ordered ZnSe0.2Te0.8 (space group No. 8) ([001] axis strained by +3%, remaining dimensions unchanged) was studied in mBJ, where its m_e* equals 0.17 m_0.
Within r²SCAN, lanthanum cobalt platinum silicide (LaCoPtSi2) (space group No. 129) (fixed LaIrPtSi2 cell) is found to have a bulk modulus of 111 GPa.
Within OFR2, Sr2Ag2SeTeF2 (space group Cm) (remark: doubtful: it includes the strain energy of another functional's geometry) is found to have a ΔE_f of -2.0 eV atom⁻¹.
Within RPA@PBEsol, iron cobalt nickel boride (Fe2CoNiB4) (space group No. 8) (remark: doubtful: it includes the strain energy of another functional's geometry) is found to have a relative energy E_rel (reference: Amm2 ordering) of 2.536 meV/atom.
Within PBEsol+SOC, RuIr3 (space group Pm-3m) is found to have a DOS within ~0.2 eV of E_F of 0.954 states/eV per atom.
C4H2N10O7 (space group Pc) (at 6 GPa) was studied in r2SCAN+D3(BJ), where its hole effective mass (harmonic mean over directions) equals 2.635 m_0.
Within MACE-MPA-0 (machine-learned potential), intermetallic Fe3Co3Pt2 (space group No. 99) is found to have an isotropic shear modulus μ (Hill approximation) of 67.39 GPa, a polycrystalline Young's modulus (Hill) of 181.6 GPa, a stiffness matrix element C11 of 276.4 GPa, a stiffness matrix element C12 of 132.5 GPa, a stiffness matrix element C13 of 186.3 GPa and a stiffness matrix element C33 of 225.4 GPa.
Within PBEsol, TaW4Mo5 (space group P4/mmm) is found to have an average volume per atom of 16 Å3/atom.
Within PET-OMAD-S (machine-learned potential), silver lead tin oxide (Ag2PbSnO4) (space group No. 187) is found to have an average volume per atom of 16 Å3/atom.
Within PBEsol, As1 Au2 Cs4 P1 (space group No. 38) is found to have a ΔE_f of -0.5 eV atom⁻¹.
Within PET-OMat-S+D3(BJ) (machine-learned potential), Ca2 Cl1 Cr1 O3 (space group No. 129) is found to have an isotropic shear modulus μ (Hill approximation) of 48.95 GPa, a polycrystalline Young's modulus (Hill) of 123.3 GPa, a stiffness matrix element C11 of 202.5 GPa, a stiffness matrix element C12 of 66.22 GPa, a stiffness matrix element C13 of 44.47 GPa and a stiffness matrix element C33 of 103.6 GPa.
Within HSE06, Ca2Al2O5 (space group Ima2) (at 4 GPa) is found to have a m_e* of 0.47 m_0.